Within r²SCAN+rVV10, AsH3 on fluorinated bixbyite Y2O3(111) (3.1 bridging F/nm²) (molecular adsorption, coverage 0.52 nm⁻²) is found to have a shortest bond from adsorbate As to surface Y of 3.18 Å and a largest change in As-H bond length on adsorption of -0.012 Å.